When an O atom (bonded to 2 Si at 1.61 Å with an angle of 148°; 4.0 Å into the amorphous SiO2 from the interface at the C face (000-1) of 4H-SiC) in a stack of SiO2 on the polar faces of 4H-SiC (model 4) is calculated with r2SCAN ΔSCF on HSE06 geometries (remark: atoms' shifts narrowly missed their lab check; one small model of the interface), the O 1s core-electron binding energy shift (ΔCEBE), with the a-SiO2 interior average set to zero is 0.17 eV.
When an O atom (neighbours Ga at 1.86 Å (which has 4 O), Ga at 1.88 Å (4 O), Zn at 1.95 Å (4 O); 2.41 Å from the defect) at an O vacancy holding one H (charge +1; as H on metal; the missing O was bonded to 2 In, 1 Ga and 1 Zn; nearest metals In at 2.1 Å, In at 2.2 Å, Ga at 2.2 Å, Zn at 2.6 Å and Zn at 3.6 Å) in amorphous multicomponent oxide with In, Ga and Zn cations in a mole ratio of 1:3:2 is calculated with r2SCAN ΔSCF (remark: not checked against measurements; a learned potential made the glass; without the cell's charged background, about 0.2 eV higher per unit of positive charge), the O 1s binding energy relative to the average for oxygen in the defect-free film is 0.42 eV.
We ran PBEsol ΔSCF on r2SCAN geometries on a defect pair of a Mg substitutional on Zn and a Si substitutional on Ga in monoclinic indium gallium zinc oxide InGaZnO4 (P2/m, #10) (Ga and Zn ordered in rows, charge +1, atom: O with 1 Si at 1.63 Å, 1 Mg at 2.01 Å and 1 Zn at 2.05 Å, 1.6 Å from the defect) (remark: such values missed their lab check) and found that its O 1s core-level shift relative to the same site in the perfect crystal is 0.78 eV and its O 1s BE shift referenced to the mean over O sites in the pristine host is 0.88 eV.
We ran PBEsol ΔSCF on HSE06 geometries on an O atom (bonded to 2 Si at 1.64 to 1.67 Å with an angle of 139°; 0.6 Å into the amorphous SiO2 from the interface) in a stack of SiO2 on (111)-oriented Si (remark: atoms' shifts narrowly missed their lab check; one small model of the interface) and found that its O 1s core-electron binding energy shift (ΔCEBE), with the a-SiO2 interior average set to zero is -1.10 eV, its initial-state contribution to the O 1s core-level shift relative to the mean line inside the amorphous SiO2 is 0.16 eV and its core-hole screening contribution to the O 1s shift with respect to the average line in the interior of the amorphous SiO2 is -1.26 eV.
We ran HSE06 ΔSCF on an O atom (bonded to 1 H at 0.99 Å and 2 In at 2.03 to 2.08 Å; bonded to the added H; 1.2 Å into the amorphous InGaZnO4 from the interface) at an O vacancy with added H (charge +3; 1.8 Å into the amorphous InGaZnO4 from the interface) in a stack of amorphous SiO2 on amorphous InGaZnO4 (remark: atoms' shifts narrowly missed their lab check; one small model of the interface; includes a wider rearrangement of the stack; atoms move off their sites; the passivant doesn't stay bonded at the defect) and found that its O 1s CLS vs. the same atom with the defect absent is 3.04 eV.
We ran HSE06 ΔSCF on an O atom (bonded to 2 Al at 1.78 to 1.89 Å and 1 Ga at 1.90 Å; 1.4 Å into the amorphous Al2O3 from the interface) in a stack of amorphous Al2O3 film on amorphous InGa3Zn2O8 (remark: atoms' shifts narrowly missed their lab check; one small model of the interface; includes this model's interface dipole) and found that its O 1s core-electron binding energy shift (ΔCEBE), with the a-InGa3Zn2O8 interior average set to zero is 0.58 eV.
We ran r2SCAN ΔSCF on an O atom (bonded to 3 Hf at 2.00 to 2.13 Å; 2.4 Å from the defect's centre; 4.1 Å into the amorphous HfO2 from the electrode's outer plane) at interstitial O (2.2 Å into the amorphous HfO2 from the electrode's outer plane) in a stack of sandwich of non-crystalline HfO2 between TaN(001) slabs (oxygen content raised by 4.8 atoms per nm²) (remark: atoms' shifts narrowly missed their lab check; one small model of the interface; the stack has a lower, rebuilt form) and found that its O 1s CLS vs. the same atom with the defect absent is -0.31 eV.
When an O atom (neighbours In at 2.04 Å (which has 5 O), In at 2.04 Å (5 O), In at 2.13 Å (6 O); 2.35 Å from the defect) at an O vacancy (charge +2; the missing O was bonded to 3 In and 1 Zn; nearest metals In at 2.3 Å, In at 2.7 Å, Zn at 2.7 Å, In at 2.8 Å and In at 3.4 Å) in amorphous multicomponent oxide with In, Ga and Zn cations in a mole ratio of 5:1:3 is calculated with LAK ΔSCF on r2SCAN geometries (remark: not checked against measurements; a learned potential made the glass; includes a lasting rearrangement of the glass; without the cell's charged background, about 0.2 eV higher per unit of positive charge), the O 1s binding energy relative to the average for oxygen in the defect-free film is -0.48 eV.